Calculated properties

Within SG4, GePtO4 (space group I41md) is found to have a hole effective mass (harmonic mean over directions) of 1.800 m0. Within DFT-PBEsol, SrMg2H6 (space group P4/mmm) is found to have a hole effective mass (harmonic mean over directions) of 0.560 m0, a G_VRH of 23.94 GPa, a Young's modulus E in the Hill approximation of 60.63 GPa, a stiffness matrix element C11 of 84.07 GPa and a stiffness matrix element C12 of 8.73 GPa. Within DFT (LDA), Mg2CuGaSe4 (space group I-42m) is found to have a hole effective mass (harmonic mean over directions) of 0.411 m0. Within DFT-r2SCAN, ZnIn3PTe4 (space group P1) is found to have a hole effective mass (harmonic mean over directions) of 0.254 m0. Zr2S3Se (space group Pm) was studied in r²SCAN+rVV10, where its hole effective mass (harmonic mean over directions) equals 0.742 m0. La2Se3S (space group Imm2) was studied in MN12-L (remark: doubtful), where its hole effective mass (harmonic mean over directions) equals 0.558 m0. Within r²SCAN+D3(BJ)-ATM+SOC, MgCd3Hg2Se6 (space group P3m1) is found to have a hole effective mass (harmonic mean over directions) of 0.130 m0. Li2YSbTe3Se (space group Pm) was studied in rMGGAC, where its hole effective mass (harmonic mean over directions) equals 0.345 m0. Ca3MgAsSe2Cl (space group Immm) was studied in DFT-PBEsol, where its hole effective mass (harmonic mean over directions) equals 0.472 m0, its G_VRH equals 30.93 GPa, its Young's modulus E in the Hill approximation equals 76.57 GPa, its ω_max(Γ) of the simulation cell equals 237.3 1/cm, its excess enthalpy over a mechanical mixture of I4/mmm Ca4AsSe2Cl and I4/mmm Mg4AsSe2Cl equals 28.04 meV per atom and its polycrystalline Poisson's ratio ν (Hill average) equals 0.238. RbMgAs (space group P4/nmm) was studied in DFT-r2SCAN, where its hole effective mass (harmonic mean over directions) equals 0.655 m0. CuAl4GaO8 (space group R3m) was studied in DFT-PBEsol (remark: doubtful: two programs disagree under PBEsol), where its hole effective mass (harmonic mean over directions) equals 6.125 m0. Within DFT (LDA), MgTiIrGa (space group F-43m) is found to have a hole effective mass (harmonic mean over directions) of 0.694 m0, a G_VRH of 63.07 GPa, a Young's modulus E in the Hill approximation of 168.6 GPa, a stiffness matrix element C11 of 202.1 GPa and a stiffness matrix element C12 of 157.2 GPa. Mg2SeBr2 (space group P-3m1) was studied in DFT (LDA), where its hole effective mass (harmonic mean over directions) equals 0.504 m0. Within DFT-r2SCAN, Cd2Be2S3Se (space group R3m) is found to have a hole effective mass (harmonic mean over directions) of 0.531 m0. Within r²SCAN+rVV10, MgZn4S2Se3 (space group R3m) is found to have a hole effective mass (harmonic mean over directions) of 0.388 m0. Within DFT-r2SCAN, CsK4CuO2S (space group P4/mmm) (remark: doubtful) is found to have a hole effective mass (harmonic mean over directions) of 3.838 m0. Within DFT (LDA), Al4AsSb3 (space group R3m) is found to have a hole effective mass (harmonic mean over directions) of 0.171 m0. Within AM05, CaAgAsO4 (space group I-4) is found to have a hole effective mass (harmonic mean over directions) of 4.665 m0. Ga2Al2N3P (space group Cmm2) was studied in DFT-HSE06 (remark: doubtful), where its hole effective mass (harmonic mean over directions) equals 0.516 m0. Within DFT-r2SCAN, Na2InBiI6 (space group R3) is found to have a hole effective mass (harmonic mean over directions) of 0.454 m0. ZnAl2ZrN4 (space group Pm) was studied in DFT-PBEsol (remark: doubtful), where its hole effective mass (harmonic mean over directions) equals 2.373 m0. Within r²SCAN-L, BeMgCd2TeSe3 (space group Cm) is found to have a hole effective mass (harmonic mean over directions) of 0.389 m0 and an excess enthalpy over a mechanical mixture of P-42m BeMgCd2Te4 and P-42m BeMgCd2Se4 of 13.26 meV per atom. Within N12, SrTeO4 (space group R-3m) is found to have a hole effective mass (harmonic mean over directions) of 2.773 m0. Ge7Si3 (space group R3m) was studied in r²SCAN+SOC, where its hole effective mass (harmonic mean over directions) equals 0.116 m0. Na2Li2SrP2 (space group R-3m) was studied in DFT-PBEsol, where its hole effective mass (harmonic mean over directions) equals 0.404 m0, its G_VRH equals 29.49 GPa, its Young's modulus E in the Hill approximation equals 70.01 GPa, its stiffness matrix element C11 equals 87.89 GPa and its stiffness matrix element C12 equals 18.45 GPa. Within DFT (LDA), Ga6P3Sb2As (space group Cm) (remark: doubtful: the gap is so narrow that the bands may be inverted) is found to have a hole effective mass (harmonic mean over directions) of 0.121 m0. RbMgAs3O6 (space group R3) was studied in PBEsol+D3 (remark: doubtful), where its hole effective mass (harmonic mean over directions) equals 3.140 m0. BiFeB2O6 (space group R-3) was studied in DFT (LDA) (remark: not the ground state), where its hole effective mass (harmonic mean over directions) equals 1.192 m0 and its highest spin moment of any atom equals 4.175 Bohr magnetons. Ag2Ga2S3Te (space group C2) was studied in DFT-r2SCAN, where its hole effective mass (harmonic mean over directions) equals 0.369 m0. Within DFT-PBEsol, K6B2Sb2AsP (space group P1) is found to have a hole effective mass (harmonic mean over directions) of 0.937 m0, a G_VRH of 6.90 GPa, a Young's modulus E in the Hill approximation of 18.14 GPa, an ω_max(Γ) of the simulation cell of 1020 1/cm, an excess enthalpy over a mechanical mixture of P1 K6B2AsP3 and P1 K6B2Sb3As of -1.795 meV per atom and a polycrystalline Poisson's ratio ν (Hill average) of 0.316. LiSrAs (space group P-6m2) was studied in TASK, where its hole effective mass (harmonic mean over directions) equals 0.582 m0. Within r²SCAN+rVV10, Cs3AuBr2 (space group I4/mmm) is found to have a hole effective mass (harmonic mean over directions) of 0.869 m0.